Calculated properties

r2SCAN meta-GGA predicts that Ca2Pd6GeB in #166 has a mean atomic volume of 17.6 Å³ per atom.
r2SCAN+rVV10 gives KBiHgS3 in #11 a mean atomic volume of 28.2 Å³ per atom.
r2SCAN meta-GGA predicts that Ti5Te in #189 has a mean atomic volume of 17.6 Å³ per atom.
r2SCAN meta-GGA gives La2Pd2Ag3 in #12 a mean atomic volume of 22.1 Å³ per atom.
r2SCAN meta-GGA predicts that BiCoSe in Pmn21 has a mean atomic volume of 20.0 Å³ per atom.
r2SCAN meta-GGA gives Ni5Zn in #59 a mean atomic volume of 10.8 Å³ per atom.
r2SCAN meta-GGA gives CoSbP in #61 a mean atomic volume of 16.2 Å³ per atom.
r2SCAN+U+rVV10 gives Rb4CrBr6 in #128 a mean atomic volume of 33.9 Å³ per atom.